DFT results

Formula; Space group; System; Method; Remark; Electromigration wind-force coefficient K, Z*_wind × ρ, with j parallel to the jump vector (negative = force in the direction of electron flow) [μΩ-cm]; Product of resistivity and wind effective charge number, K, current along the c axis (negative if the atom is pushed with the electrons) [μΩ-cm]; Wind-force coefficient K, product of the wind effective valence and the resistivity, with current normal to the c axis (negative = pushed with the electron flow) [μΩ-cm]
ruthenium (Ru); P63/mmc; impurity-diffusion jump of one zirconium atom into a neighboring ruthenium vacancy, jump distance 2.64 Å, fractional displacement (0.33, 0.67, 0.5); r²SCAN + a wind-force scattering model; "this method missed its lab check; its sign is often wrong in transition metals"; 82; 73; 98